Simulation summary

Compound; Space group; System; Method; Remark; Result
reconstructed OH-terminated amorphous Al2O3 surface with 5.4 HCl/nm² added; -; recoil ejection of AlCl3 from the surface, kick along the outward normal to the group AlCl3 as a whole, which has 1 Al-O bond to the surface and whose Al lies 1.57 Å below the highest atom, 1.11 nm² cell at 0 K; r2SCAN molecular dynamics; "not checked against measurements; may be off, as the trajectory didn't conserve energy well; a learned potential made the glass; the threshold for a recoil of one of its atoms alone could be quite different"; "E_th for recoil ejection 5.14 eV; threshold recoil energy divided by the unrelaxed removal energy 1.16"
hexagonal zirconium (Zr); P63/mmc; substitutional Os solute on the Zr site at the (0001) deformation fault (I2); PBEsol on r2SCAN geometries; "not checked against measurements; a lower structure may be missing; may be too low, as whole planes slid"; "segregation energy at the site closest to the fault plane (negative = bound) 0.033 eV; ΔE_seg (most favorable site near the fault, negative = segregation favored) -0.283 eV"
the reaction C2H6* → C2H5* + H* on Sc/Si-terminated ScSi(010) (axes c < a < b); -; -; r2SCAN+rVV10//rev-vdW-DF2; the same calculation in rev-vdW-DF2 missed its lab check; "activation energy from the adsorbed reactant 1.17 eV; transition-state energy relative to the gas-phase reactant 0.78 eV"
a-InGaZnO (In:Ga:Zn = 1:3:6); -; "In atom (neighbours O at 2.11, 2.16, 2.17, 2.17 and 2.30 Å; H at 1.82 Å; nearest metal Zn at 3.16 Å; 1.82 Å from the defect) at interstitial H (charge -1; as H on metal; nearest metals In at 1.8 Å, Zn at 1.9 Å, Zn at 2.5 Å, Zn at 3.0 Å and Zn at 3.0 Å)"; r2SCAN meta-GGA; "not checked against measurements; a learned potential made the glass; usually not the lowest form at this charge; without the cell's charged background, about 0.2 eV higher per unit of positive charge; with the core hole its sign may differ"; "In 1s binding energy shift without final-state effects, relative to the In average in the defect-free film -0.59 eV; In 1s binding energy shift in the initial-state approximation, relative to the same atom without the defect -0.54 eV"
orthorhombic disilicon dinitride oxide (Si2N2O); Cmc21; O-on-N antisite neighboring B substituting for Si, in its lowest form at each charge; DD-r2SCAN; not checked against measurements; "minimum principal component of the elastic dipole tensor for q = 0 (positive = expansive) -14.1 eV; middle principal value of the elastic dipole tensor P_ij at q = 0 (positive = expands the crystal) -6.9 eV; P_1 in the 0 charge state (elastic dipole principal values ordered P_1 ≥ P_2 ≥ P_3, positive for dilatation of the crystal) 2.4 eV"
a-InGaZnO (In:Ga:Zn = 2:1:3); -; "O atom (bonded to 3 In and 1 Zn; 3.56 Å from the defect) at an O vacancy (charge 0; the missing O was bonded to 3 In and 1 Zn; nearest metals In at 1.9 Å, Zn at 2.3 Å, In at 2.4 Å, In at 2.5 Å and Zn at 2.8 Å)"; r2SCAN meta-GGA; "not checked against measurements; a learned potential made the glass; it may ionize in a larger cell; with the core hole its sign may differ"; "O 1s binding energy shift without final-state effects, relative to the O average in the defect-free film 0.11 eV; O 1s binding energy shift in the initial-state approximation, relative to the same atom without the defect -0.18 eV"
the gas-phase ligand exchange Ru(C2H5)Cp(CO)2 + BCl3 → RuCpCl(CO)2 + BCl2CH2CH3; -; -; ωB97X-D3(BJ); -; "interatomic distance R(Ru-Cl) of the newly created bond in the first product 2.37 Å; Mayer bond order of the new Ru-Cl bond in the first product 0.89; Hirshfeld charge of Ru in the first product 0.33 e; length of the newly formed B–C bond in the second product 1.56 Å; Mayer bond order of the new B-C bond in the second product 1.15; Hirshfeld charge on B in the second product 0.18 e"
non-crystalline In-Ga oxide of metal composition In:Ga = 3:1; -; "O atom (bonded to 2 In and 1 Ga; 3.14 Å from the defect) at interstitial H (charge +1; as a hydroxyl; nearest metals In at 2.6 Å, Ga at 2.6 Å, Ga at 2.7 Å, In at 2.9 Å and In at 2.9 Å)"; HSE06 on r2SCAN geometries; "such values missed their lab check; a learned potential made the glass"; oxygen-17 quadrupolar coupling C_Q 5.90 MHz